Calculated properties

| compound | symmetry | method | result |
|---|---|---|---|
| KNaPtF6 | P312, trigonal | r2SCAN | energy above hull (E_hull) 20 meV per atom; atomisation energy per atom 3.76 eV atom⁻¹; mass per unit volume 4.03 g cm⁻³; spin-orbit-corrected formation energy per atom -2.341 eV atom⁻¹ |
| NaSc(CN2)2 | Pbcn | r2SCAN | average volume per atom 12.7 Å^3/atom |